DFT results

With HSE06, we obtain for Sc₂SeS₂ [No. 70] a calculated minimum direct band gap of 1.53 eV and a bandgap calculated with spin–orbit coupling (SOC) of 1.49 eV.
Calculations on Mg₃InV₁₆O₃₆ [No. 79] with r2SCAN+U (remark: the magnetic order is undecided) yield a maximum on-site magnetic moment of 0.86 μ_B, a magnetization of 0.02 T and an energy by which FM order is favored over the best competing order of -3 meV per magnetic atom.
With r2SCAN, we obtain for Y3ScO6 [Ia-3] a r2SCAN electronic dielectric constant of 3.89.
With r2SCAN, we obtain for Ba₁₅VGe₁₆Si₁₆ [No. 1] a modulus of elasticity in shear of 31 GPa and a modulus of elasticity of 77 GPa.
Calculations on Na2MgBr4 [Pbam] with r2SCAN+rVV10 yield a bulk modulus B0 of 27 GPa.
With r2SCAN, we obtain for Y2In [P63/mmc] a modulus of elasticity in shear of 30 GPa and a modulus of elasticity of 78 GPa.
Calculations on a (101̄7) slab of TlS [No. 166] with r2SCAN yield a surface energy per unit area of 0.22 J/m^2.
With r2SCAN+U, we obtain for ZnMo₈O₁₀ [No. 9] a modulus of elasticity in shear of 71 GPa and a modulus of elasticity of 180 GPa.
Calculations on a (011̄1) slab of Gd₂O₂(CN₂) [No. 164] with r2SCAN yield an E_vac − E_VBM of 5.48 eV.
Calculations on beta-Sr2SiO4 [P21/c] with a search for surface states (r2SCAN) (remark: may differ on a face or cut of like energy) yield a calculated extent of occupied surface states into the band gap of 0.00 eV.
With r2SCAN+U, we obtain for Th2TiO6 [P212121] an atomic volume of 13.9 Å3/atom.
With PBEsol, we obtain for TiTc2Sb [Fm-3m] a crystal density of 9.86 g/cm³, an E_hull (compound itself excluded from the hull) of -32 meV atom⁻¹ and a Fermi-level density of states of 0.53 per eV per atom.
Calculations on Sc₂RuHg [No. 123] with r2SCAN yield a bulk modulus B0 of 108 GPa.
With band alignment in G0W0 (on r2SCAN's bands), we obtain for a (010) slab of HgCd₂Se₂S [No. 44] an ionization energy (G0W0) of 6.74 eV and an electron affinity from one-shot GW of 5.58 eV.
Calculations on long-period superstructure ε-Cu₃Sn with r2SCAN yield an elongation of the Wulff shape of 1.1, a Wulff shape flatness of 1.06, a Wulff area fraction of the main facet family of 33 %, an average surface energy γ_avg of the Wulff particle of 1.017 J/m^2, a formation energy at a particle size of 5 nm of 0.146 eV/atom and an equilibrium morphology sphericity of 0.93.
With r2SCAN, we obtain for BaHgO₂ [No. 166] a modulus of elasticity in shear of 11 GPa and a modulus of elasticity of 30 GPa.